crystal	system	theory	remark	result
atomic H adsorbed on Mo(321) precovered with 7.8 H per nm²	1.67 nm² cell	RPBE//rev-vdW-DF2	the same calculation in rev-vdW-DF2 missed its lab check on clean surfaces	H2(g)-referenced formation energy -0.54 eV
one Cr atom on free-standing monolayer 1H-MoS2 with Re in place of one Mo	-	rev-vdW-DF2 on r²SCAN+rVV10 geometries	the same calculation in r2SCAN+rVV10 missed its lab check	−ΔE_ads at the most stable site, relative to the free atom 1.50 eV; energy at the most stable site relative to an adatom on the pristine sheet -0.12 eV
surface reaction TaNF3(ads) + H(ads) → TaNF2(ads) + HF(ads) on N-terminated ε-TaN(10-11)	-	rev-vdW-DF2	this method missed its lab check; freeing the products takes more than this barrier; probably too high; only an estimate, as no saddle converged; a reactant or product has no intact minimum	activation energy relative to the separately adsorbed reactants 2.50 eV
diamond cubic silicon	C–Pt complex (C_{i}–Pt_{Si}), charge -1, spin 1/2, about Cs symmetry, nucleus: Si with 1 C at 1.81 Å and 3 Si at 2.34 to 2.42 Å, 1.81 Å from the atom with the most spin	HSE06 hybrid DFT	-	atomic spin population (Voronoi partitioning) 0.009 electrons; s-orbital spin population in the atom's PAW sphere -0.004 electrons; local p-channel spin population (PAW-sphere projection) -0.013 electrons; integrated d spin density inside the atomic PAW sphere 0.012 electrons